Crystal & Symmetry & System & Method & Remark & Result \\
\hline
the reaction Rh(Cp)* → Rh(cyclo[CCHCHCHCH])* + H* on Al/Rh-terminated RhAl(110) precovered with 4.9 AlCl per nm² & - & 1.01 nm² cell & rev-vdW-DF2 & - & C–H distance in the transition state, breaking bond 1.73 Å; transition-state imaginary-mode wavenumber with immobile slab atoms, sign dropped 599 cm-1; net atomic Bader charges summed over the adsorbate in the transition state -1.83 e; zero-point energy correction to the forward activation energy -0.17 eV \\
gas-phase abstraction Ru(Me-amd)2(CO)2 + OH → Ru(CH3NC(CH2)NCH3)(Me-amd)(CO)2 + H2O & - & Me-amd: N,N'-dimethylacetamidinate & ωB97X-D3(BJ) & - & entropy of the doublet transition state relative to the separated reactants at 298 K and 1 bar -144.3 J/(mol K); zero-point energy of the doublet transition state relative to the separated reactants -4.7 kJ mol⁻¹ \\
Se-doped 4H-SiC (P6₃mc, 3.0×10²¹ cm⁻³, 6.25% of C sites substituted) & - & periodic array of neutral dopants, site beside 4 Si (hexagonal), at the undoped r2SCAN lattice, site symmetry 3m, no spin-orbit coupling & r²SCAN & not checked against measurements; the structure may be peculiar to so small a cell; another form is close in energy, and other methods may prefer it & calculated mean in-gap impurity-band position ⟨E_IB⟩ − E_VBM 0.96 eV; calculated lower edge of the in-gap impurity band relative to the VBM 0.00 eV; calculated top of the impurity band in the band gap, measured from the valence band maximum 1.52 eV; in-gap impurity band filling 100 %; percentage selenium character of the dopant-induced band in the gap 10 %; weight on the first coordination shell of Se of the impurity band (IB) within the bandgap 36 % \\
amorphous ternary oxide containing gallium and zinc in a mole ratio of 2 to 1 & - & Zn atom (bonded to 4 O; 2.80 Å from the defect) at interstitial H (charge +1; as a hydroxyl; nearest metals Zn at 2.3 Å, Ga at 2.4 Å, Zn at 2.8 Å, Ga at 3.0 Å and Ga at 3.1 Å) & r²SCAN & not checked against measurements; a learned potential made the glass; without the cell's charged background, about 0.2 eV higher per unit of positive charge; with the core hole its sign may differ & initial-state contribution to the Zn 1s binding energy shift from the average over Zn atoms in the defect-free film 0.01 eV; ΔE_B(Zn 1s, initial state) with respect to the same site in the defect-free cell 0.03 eV \\
Ga7AlAs8 & F-43m & Co on Al's site, an ordered alloy, with the pure elements as reservoirs & r²SCAN with HSE06 band edges & not checked against measurements & defect formation enthalpy with the Fermi energy at midgap 1.62 eV; ground-state defect charge for E_F − E_V = E_g/2 -1 e \\
GaN & - & substitutional Fe on the Ga site adjacent to an interstitial H atom, net spin 5 μB at charge +1 and 4 μB at charge 0, in a metastable form at charge 0 & DD-r²SCAN & a lower electronic state was found; such values missed their lab check & classical (Franck-Condon) emission energy for radiative electron capture at charge +1 0.90 eV; Franck-Condon photoionization energy for electron release from charge 0 2.61 eV; photon energy of vertical emission on hole capture at charge 0, if radiative 1.08 eV; vertical absorption energy for exciting a valence band electron to the defect at charge +1 2.79 eV \\
hydroxylated α-cristobalite SiO2(101) (4.9 OH/nm², single silanols) & - & etch step (*O)SiF3 + H2O(g) + H2O(g) → *OH + H2O(g) + SiF3(OH)(g) (H2O breaking the last Si-O back bond, with a second H2O as the proton's relay; once the site has reacted with 2 HF), 1.63 nm² cell & HSE06-D3(BJ)//r²SCAN+rVV10 & not checked against measurements & pre-reaction coadsorption energy of the two molecules (negative values indicate binding) -1.39 eV; reaction energy from separated reactants to separated products 0.22 eV; E(adsorbed products) − E(separated reactants) -0.94 eV; energy cost of releasing both volatile products from the surface into the gas phase 1.16 eV \\
cubic Sc2O3 & Ia-3, cubic & interstitial Ag atom, in the lowest form on its migration path & HSE06 & a rival form or path lies close; not checked against measurements & lowest principal value of the defect elastic dipole, q = +1, Fermi energy at the valence-band maximum (expansion positive) 14.0 eV; intermediate principal value of the elastic dipole tensor (positive = expansive) for charge state +1, Fermi level at the VBM 17.6 eV; largest principal elastic dipole component, q = +1, Fermi level referenced to and set at the VBM (positive sign for lattice dilation) 17.6 eV \\
diffusion of the pair of substitutional Cl and a vacancy on N sites in bulk WC-type TaN & - & - & PBEsol & not checked against measurements; not relaxed in its magnetic state & migration barrier E_m 3.74 eV \\
amorphous InGaZnO_x (In/Ga/Zn molar ratio 5/1/3) & - & O atom (bonded to 3 In and 1 Zn; 2.56 Å from the defect) at an O vacancy with one H 2.5 Å away (charge -1; as H on metal; the missing O was bonded to 2 In, 1 Ga and 1 Zn; the metals nearest to the vacant site are In at 1.8 Å, In at 1.9 Å, In at 2.7 Å, In at 3.3 Å and Ga at 3.6 Å) & HSE06 on r²SCAN geometries & such values missed their lab check; a learned potential made the glass; it may ionize in a larger cell; metals trap two of the electrons, and in HSE06 such forms are almost never as stable as charge +1 & ¹⁷O NMR quadrupolar coupling parameter C_Q 1.55 MHz \\
single interstitial Li atom in a-Ta36Si14N50 & - & relaxed from the largest voids, mean over sites & RPBE on r²SCAN geometries & the same calculation in r2SCAN missed its lab check; a learned potential made the glass; the glass settled further at some sites; an estimate, as the glass settled further at some sites; other atoms move most in some hops; single hops understate the barrier to diffusion & insertion energy at the transition state of the easiest hop, with respect to bulk Li 0.48 eV \\
Cu thermal ALD on the Cu(111) surface with Cu(acac)2 as the precursor and NH3 as the co-reactant & - & doses: 10 Pa for 2 s then 100 Pa for 10 s, with 5 s purges, acac: acetylacetonate & a mean-field microkinetic model on rev-vdW-DF2 (worse than guessing on published processes) & this model missed its lab check; the precursor already loosens a ligand as it lands; the model has no sink for the precursor's carbon, so any that stays limits growth; no growth of Cu; that may be false, as this functional puts deposition too far uphill; not yet steady & net Cu atom uptake per ALD cycle at 100 °C 0.015 atoms/nm² \\
Si(001)–Si3N4 interface & - & Si atom (bonded to 3 N at 1.72 to 1.79 Å; 2.1 Å from the defect's centre; 3.2 Å into the amorphous Si3N4 from the other interface) at an N vacancy (charge 0; spin moment 1 μB; 4.3 Å into the amorphous Si3N4 from the interface) in a stack & HSE06 & one small model of the interface & ground-state intrinsic atomic orbital (IAO) charge on the silicon atom 1.06 e \\
amorphous InGaZnO_x (In/Ga/Zn molar ratio 4/1/1) & - & In atom (bonded to 5 O at 2.06 to 2.41 Å), defect-free, quenched sample 5 & LAK on r²SCAN geometries & such values missed their lab check, which had only other elements; a learned potential made the glass; the sign means little, as η is near 1 & ¹¹⁵In nuclear quadrupole coupling constant (C_Q) 205 MHz \\
amorphous ternary oxide containing indium and zinc in a mole ratio of 1 to 2 & - & O atom (bonded to 2 In and 2 Zn; 2.90 Å from the defect) at an O vacancy holding one H (charge -1; as H on metal; the missing O was bonded to 4 Zn; nearest metals Zn at 1.6 Å, Zn at 1.6 Å, Zn at 1.8 Å, Zn at 2.1 Å and Zn at 3.3 Å) & LAK on r²SCAN geometries & such values missed their lab check; a learned potential made the glass; it may ionize in a larger cell; metals trap two of the electrons, and in HSE06 such forms are almost never as stable as charge +1 & ¹⁷O NMR quadrupolar coupling parameter C_Q -1.54 MHz \\
polar orthorhombic (Pca21) Hf0.5Zr0.5O2 & - & clamped to the polar phase's (011) plane at -3% biaxial strain, in its own lowest orientation, one quasi-random Hf16Zr16O64 cell & HSE06 on r²SCAN+rVV10 geometries & not checked against measurements & total energy relative to the ferroelectric orthorhombic (Pca2_1) film 0.0 meV per formula unit \\